Simulation summary

[PBEsol] Ti3O4F in Cmcm, (100) surface: γ_surf = 0.70 J m⁻²
[r2SCAN+D4] Zr2CCl2 in P-3m1, (0001) surface: γ_surf = 0.10 J m⁻²
[r2SCAN] (10-1) SrCa5O6 surface in C2/m, #12: γ_surf = 0.74 J m⁻²
[r2SCAN] (010) HfTaWGe surface in Cmcm, #63: γ_surf = 1.65 J m⁻²
[r2SCAN] CaMoO4 (calcium molybdate) in I4_1/amd, #141, (310) face: γ_surf = 0.51 J m⁻²
[r2SCAN] (0001) ScZr7Ru surface in R3, #146: γ_surf = 1.67 J m⁻²
[r2SCAN+rVV10] HfSn2Se4 in Pbam, (100) surface: γ_surf = 0.21 J m⁻²
[r2SCAN] (111) TlSb2O6 surface in P4_2/mnm, #136: γ_surf = 0.50 J m⁻²